Calculated properties

1. GaAs, nearest-neighbor Si_Ga–Mg_Ga pair, charge 0, Cs symmetry, local vibrational mode: the highest of 6: r²SCAN isotope shift of the harmonic wavenumber (³⁰Si in place of ²⁸Si at the defect's Si) -10.8 cm-1
2. GaN, nearest-neighbor B_Ga–As_N pair, charge 0, Cs symmetry, local vibrational mode: the 3rd highest of 5, in a phonon gap: r²SCAN (remark: its lab check passed, but had no case like this) isotope shift of the harmonic wavenumber (¹⁰B in place of ¹¹B at the defect's B) 4.8 cm-1
3. ZnO, nearest-neighbor Na_Zn–N_O pair, charge +4, C1 symmetry, local vibrational mode: the highest of 5 found about its light atoms, mainly a stretch of O-N: r²SCAN (remark: its lab check passed, but had no case like this; further local modes may be missing) isotope shift of the harmonic wavenumber (¹⁵N in place of ¹⁴N at the defect's N) -25.3 cm-1, isotope shift of the harmonic wavenumber (¹⁸O in place of ¹⁶O at an O 1.25 Å from the defect's N) -29.9 cm-1
4. InP, nearest-neighbor Hᵢ–B_In pair, charge +1, C3v symmetry, local vibrational mode: the 5th highest of 10, mostly of atoms other than the defect's H and B: r²SCAN isotope shift of the harmonic wavenumber (¹⁰B in place of ¹¹B at the defect's B) 0.3 cm-1
5. rhombohedral LaAlO₃, nearest-neighbor N_O–N_O pair, charge +1, C1 symmetry, local vibrational mode: the only one found about its light atoms, mainly a stretch of N-N: r²SCAN (remark: its lab check passed, but had no case like this) isotope shift of the harmonic wavenumber (¹⁵N in place of ¹⁴N at both of the defect's N) -33.8 cm-1
6. AlAs, nearest-neighbor V_As–C_As pair, charge 0, Cs symmetry, local vibrational mode: the highest of 11 found about its light atoms, mainly a stretch of Al-C: r²SCAN (remark: the defect has a further local mode, which wasn't calculated) isotope shift of the harmonic wavenumber (¹³C in place of ¹²C at the defect's C) -21.4 cm-1
7. wurtzite AlN (space group P63mc), C on Al's site, charge +2, Cs symmetry, local vibrational mode: the highest of 3: r²SCAN isotope shift of the harmonic wavenumber (¹³C in place of ¹²C at the defect's C) -29.7 cm-1
8. Ge, nearest-neighbor Hᵢ–As_Ge pair, at the measured lattice, charge 0, C3v symmetry, local vibrational mode: the 2nd highest of 2, a bend or wag of H across its bond to Ge, 2-fold degenerate: r²SCAN (remark: the cell may be too small) isotope shift of the harmonic wavenumber (D in place of the defect's H) -221.3 cm-1, harmonic H/D wavenumber ratio (D in place of the defect's H) 1.410
9. HfZrO4 (space group Pc), Si on Hf's site next to interstitial O, polar orthorhombic phase, Hf and Zr in alternate (001) planes, charge +2, at a 4-fold site of O, C1 symmetry, local vibrational mode: the 5th highest of 5, mainly a stretch of O-Si: r²SCAN (remark: its lab check passed, but had no case like this; may lie within the host's longitudinal optical band) isotope shift of the harmonic wavenumber (³⁰Si in place of ²⁸Si at the defect's Si) -3.4 cm-1
10. bixbyite In2O3 (space group Ia-3), Al on In's site next to N on O's site, charge +2, C1 symmetry, local vibrational mode: the highest of 3 found about its light atoms, mainly a stretch of O-N: r²SCAN (remark: its lab check passed, but had no case like this) isotope shift of the harmonic wavenumber (¹⁵N in place of ¹⁴N at the defect's N) -17.8 cm-1, isotope shift of the harmonic wavenumber (¹⁸O in place of ¹⁶O at an O 1.38 Å from the defect's N) -27.2 cm-1
11. 4H-SiC, nearest-neighbor Ga_Si–B_Si pair, 4H polytype, charge 0, C1 symmetry, local vibrational mode: the 2nd highest of 2, mostly of atoms other than the defect's B, in a phonon gap: r²SCAN (remark: its lab check passed, but had no case like this) isotope shift of the harmonic wavenumber (¹⁰B in place of ¹¹B at the defect's B) 1.7 cm-1
12. 2H-WSe2 (space group P63/mmc), Cl on Se's site next to interstitial H, 2H polytype, at the measured lattice, charge -1, Cs symmetry, local vibrational mode: the 3rd highest of 3: r²SCAN isotope shift of the harmonic wavenumber (D in place of the defect's H) -236.3 cm-1, harmonic H/D wavenumber ratio (D in place of the defect's H) 1.404
13. monoclinic HfO2 (space group P21/c), La on Hf's site next to interstitial H, charge -2, C1 symmetry, local vibrational mode: the highest of 3: r²SCAN isotope shift of the harmonic wavenumber (D in place of the defect's H) -382.4 cm-1, harmonic H/D wavenumber ratio (D in place of the defect's H) 1.390
14. monoclinic ZrO2 (space group P21/c), Si on Zr's site next to Si on Zr's site, charge +1, C1 symmetry, local vibrational mode: the 2nd highest of 3: r²SCAN (remark: its lab check passed, but had no case like this) isotope shift of the harmonic wavenumber (³⁰Si in place of ²⁸Si at both of the defect's Si) -13.5 cm-1
15. cubic diamond (C), nearest-neighbor Cᵢ–Ge_C pair, charge -2, Cs symmetry, local vibrational mode: the 3rd highest of 5 found about its light atoms, mostly of atoms other than the defect's C: r²SCAN (remark: the defect has a further local mode, which wasn't calculated) isotope shift of the harmonic wavenumber (¹³C in place of ¹²C at a C 1.33 Å from the defect's C) -17.4 cm-1
16. molybdenite (MoS₂) (space group P6₃/mmc, hexagonal), nearest-neighbor Ti_Mo–C_S pair, 2H polytype, at the measured lattice, charge 0, Cs symmetry, local vibrational mode: the highest of 3: r²SCAN isotope shift of the harmonic wavenumber (¹³C in place of ¹²C at the defect's C) -23.2 cm-1